DFT results

Sc at the [001] Σ17 (410) symmetric tilt GB in fcc Cu, number of solute atoms per unit GB area = 1.26 nm⁻² by DFT (PBEsol) (remark: the same calculation in r2SCAN missed its lab check) -> lowest segregation energy E_seg,min with respect to the most stable solute site in bulk Cu (negative if bound) -1.49 eV